Calculated properties

At the DFT-PBEsol level, BaHBr2 [P2/m] shows an a of 5.360 angstrom, a length of lattice vector b of 5.411 angstrom and a unit-cell parameter c of 7.632 angstrom.
According to PET-OMat-S (machine-learned potential), a copper dopant on an iron site in Fe1 Mo1 V2 [P4/mmm, tetragonal] (substituted fraction x = 1/8) has a substitution energy E_sub of 0.76 eV.